indium chromium oxide InCrO3 (space group R3c, #161), -2% (10-10) biaxial strain / MACE-MPA-0 (machine-learned potential) / energy relative to the unstrained cell: 7.883 meV/atom / mean in-plane stress, positive in tension: -5.541 GPa